When the transformation of SiF3(OSiH3) + H2SO4 into SiF3(OS(O)2(OH)) + SiH3(OH) with H2O as the solvent (undissociated molecules at 1 mol/L in pure water, no explicit solvent) is calculated with DLPNO-CCSD(T)/CBS//B3LYP-D4 plus ωB97M-V/SMD solvation (remark: checked against only a few measurements), the Gibbs energy of reaction at 25 °C is 52.2 kJ/mol. We ran ωB97M-V/C-PCM//B3LYP-D4 on the process NH3 + Si(OH)3(OSiF3) → SiF3(NH2) + Si(OH)4 in the aqueous phase (undissociated molecules at 1 mol/L in pure water, no explicit solvent) (remark: checked against only a few measurements) and found that its Gibbs energy of reaction at 25 °C is 38.2 kJ/mol.